DFT results

(101)-oriented SrMg3La2 surface [P4/mmm], 15.1 Å thick / MS1 / density of states within about 0.2 eV of the Fermi level 1.024 states/eV per atom
CaCuSn [P4/nmm] / r²SCAN / density of states within about 0.2 eV of the Fermi level 0.462 states/eV per atom
BaIrAs2, (001) thin film, slab thickness of about 11 Å, indexed in the ordered cell, Ir atoms nearest the surface replaced with Co / GGA-PBEsol / density of states within about 0.2 eV of the Fermi level 0.665 states/eV per atom
TaWMo2, (010) thin film, slab thickness of about 9 Å, indexed in the ordered cell, Mo atoms nearest the surface replaced with Ru / GGA-PBEsol / density of states within about 0.2 eV of the Fermi level 0.952 states/eV per atom
(10-10)-oriented Sc3CoIn3Ge2 surface [P-62m], 18.2 Å thick / GGA-PBEsol / density of states within about 0.2 eV of the Fermi level 0.428 states/eV per atom
RhCo, (110) thin film, roughly 9 Å in thickness, a {100} face of the cubic parent, outermost cobalt substituted with niobium / HSE / density of states within about 0.2 eV of the Fermi level 0.478 states/eV per atom / spin polarisation near the Fermi level -5.60 % / largest spin moment on one atom 2.290 μB
(0001)-oriented CrRh3 surface [P6_3/mmc], 6.3 Å thick / mBEEF (remark: doubtful) / density of states within about 0.2 eV of the Fermi level 1.271 states/eV per atom / spin polarisation near the Fermi level 45.32 % / largest spin moment on one atom 3.495 μB
CaMgLaAg [P4mm] / mBEEF / density of states within about 0.2 eV of the Fermi level 0.781 states/eV per atom / mean Fermi velocity 3.501 10⁵ m/s